Within DFT (LDA), indium-site lead (PbIn) (site 4 of 4) in ordered InSe₀.₇₅S₀.₂₅ [P3m1, No. 156] (25% Pb doping, +1% biaxial strain in the (0001) plane) (remark: doubtful) is found to have a total spin magnetic moment of the cell of 0.009 μB and a largest local magnetic moment (spin contribution) of 0.002 μB.
Within DFT-PBE, a neutral nitrogen vacancy (VN) (next to 1 Al and 3 B) in AlBN₂ [P3m1, No. 156] (36-atom supercell at -1% (0001) epitaxial strain) (remark: doubtful) is found to have a total spin magnetic moment of the cell of 1 μB.